First-principles data

InGaZnO4:W (R3m) at a doping concentration of 7.7×10²⁰ cm⁻³ (6.25% of Zn replaced), Ga/Zn layer-ordered crystal, charge-neutral dopants repeated periodically, cell at the pristine-host r2SCAN lattice, dopant site 3m, spin-orbit omitted
functional: LAK on r2SCAN geometries
remark: not checked against measurements
mean energy of the lowest majority-spin W d level in the conduction band (above the valence band edge): 2.11 eV
bottom of the lowest majority-spin W d level in the conduction band (above the valence band edge): 2.11 eV
top of the lowest majority-spin W d level in the conduction band (above the valence band edge): 2.12 eV
filling of the lowest majority-spin W d level in the conduction band: 100 %
share on W of the lowest majority-spin W d level in the conduction band: 71 %